C diffusion along the Σ5 (001) twist grain boundary in fcc Rh by r2SCAN (remark: this method missed its lab check) => E_seg relative to the most stable bulk Rh site (negative = bound) -0.58 eV